Within r2SCAN+rVV10, lanthanum yttrium scandium selenide (La4Y3ScSe8) in R-3m, No. 166 is found to have a compression modulus of 81 GPa. potassium cadmium phosphide (K4CdP2) in R-3m, No. 166 was studied in r2SCAN+rVV10, where its m_e* (DOS) equals 0.29 mₑ, its conduction-band effective DOS at 300 K equals 4e+18 cm⁻³, its energy distance from the lowest conduction band to the next equals 1.90 eV, its valence-band hole effective mass equals 3.8 mₑ, its valence band DOS mass equals 8.7 mₑ and its VB effective density of states at 300 K equals 6.4e+20 cm⁻³. Within r2SCAN+U, Ni2Ti3V(PO4)6 in P1, No. 1 is found to have a formation energy of -2.59 eV per atom. silver copper selenide in Pnma, No. 62 was studied in r2SCAN+SOC, where its r²SCAN bandgap including SOC equals 0.36 eV. Within r²SCAN, MnAuAl intermetallic in P63/mmc, No. 194 is found to have a C_abs/V of a small sphere in water (400–700 nm) of 12 μm²/μm³ and a C_abs/V of a small sphere in water (700–1350 nm) of 5.2 μm²/μm³. Within r²SCAN, La2MgAg3Zn4 in P-4m2 is found to have a N_5d(E_F) of La in states/(eV·La atom) of 1.37, a N_4f(E_F) of La in states/(eV·La atom) of 0.14, a N_4d(E_F) of Ag in states/(eV·Ag atom) of 0.051 and a N_3d(E_F) of Zn in states/(eV·Zn atom) of 0.008. Within r²SCAN, strontium gold germanide (SrAu3Ge) in I4mm, No. 107 is found to have an average imaginary part of the interband relative permittivity (800–2500 nm) of 27. Within r²SCAN, Au3Ga2 intermetallic in Pnma, No. 62 is found to have a shortest Au–Ga distance of 2.61 Å. Within r2SCAN+U, CsW2O6 in I41/amd is found to have a N_5d(E_F) of W in states/(eV·W atom) of 0.16 and a N_2p(E_F) of O in states/(eV·O atom) of 0.035. hafnium vanadium zinc carbide (Hf2V4Zn3C3) in C2/c, No. 15 was studied in r²SCAN, where its shortest V–C distance equals 1.99 Å, its shortest Hf–C distance equals 2.28 Å and its distance between nearest zinc atoms equals 2.60 Å. Within r2SCAN+rVV10, titanium selenide (Ti3Se2) in I4/mmm, No. 139 is found to have a real part of the dielectric function at 633 nm of 7.7 and an Im(ε) at 633 nm of 13. Ac2CdCl8 in C2/m was studied in r²SCAN, where its r²SCAN bandgap excluding SOC equals 4.31 eV. Within r²SCAN, magnesium gold arsenide (MgAu5As) in P4/mmm, No. 123 is found to have an interband part of Im ε(ω) at a photon energy of 0.5 eV of 110, an interband part of Im ε(ω) at a photon energy of 0.75 eV of 43, an interband part of Im ε(ω) at a photon energy of 1 eV of 28, an interband part of Im ε(ω) at a photon energy of 1.25 eV of 23, an interband part of Im ε(ω) at a photon energy of 1.5 eV of 20 and an interband part of Im ε(ω) at a photon energy of 2 eV of 11. YbBr2 in Pnnm was studied in r2SCAN+rVV10, where its formation energy equals -2.17 eV per atom. Within r2SCAN+SOC, BeSnSb2 in I-42d is found to have a valence-band split-off energy of 0.66 eV, an energy separation of the spin-split valence bands of 5 meV, a linear-in-k valence-band spin-splitting parameter of 0.48 eV Å and a spin splitting of the conduction band of 5 meV. Within r2SCAN+rVV10, Cs2Y2Bi2S in I4/mmm is found to have a product of resistivity and electron mean free path along the least favourable axis of 194 ×10⁻¹⁶ Ω m². aluminum carbide (Al2C) in P63/mmc, No. 194 was studied in HSE06, where its calculated band gap E_g equals 0.39 eV. lanthanum iron indium oxide (La2FeInO6) in P21/c, No. 14 was studied in r2SCAN+U, where its stiffness matrix element C11 equals 270 GPa, its stiffness matrix element C12 equals 131 GPa, its stiffness matrix element C13 equals 125 GPa, its stiffness matrix element C22 equals 237 GPa, its stiffness matrix element C23 equals 118 GPa and its stiffness matrix element C33 equals 253 GPa. C12H8P8 in P-1, No. 2 was studied in r2SCAN+rVV10, where its mean Bader basin volume V_Bader of C equals 11.7 Å3, its mean Bader basin volume V_Bader of H equals 7.0 Å3 and its mean Bader basin volume V_Bader of P equals 22.3 Å3. Within r²SCAN, strontium calcium nickel carbide (Sr2Ca2Ni3C5) in C2/m, No. 12 is found to have a mean net atomic charge of Sr from Bader analysis of 1.37 e, a mean net atomic charge of Ca from Bader analysis of 1.45 e, a mean net atomic charge of Ni from Bader analysis of -0.21 e and a mean net atomic charge of C from Bader analysis of -1.01 e. Lu8CoIn3 intermetallic in P63mc, No. 186 was studied in r²SCAN, where its mean Bader basin volume V_Bader of Lu equals 19.0 Å3, its mean Bader basin volume V_Bader of Co equals 30.9 Å3 and its mean Bader basin volume V_Bader of In equals 38.8 Å3. NbFe5 intermetallic in F-43m, No. 216 was studied in r²SCAN, where its cell volume per atom equals 12.9 Å3/atom. yttrium manganese silicide (YMn2Si3) in Cmcm, No. 63 was studied in r²SCAN, where its largest sphere-integrated spin magnetic moment equals 1.98 Bohr magnetons and its E(best non-AM order) − E(best AM order) equals -321 meV per magnetic atom. CaLa2Y2 intermetallic in R-3m, No. 166 was studied in r²SCAN, where its largest sphere-integrated spin magnetic moment equals 0.06 Bohr magnetons.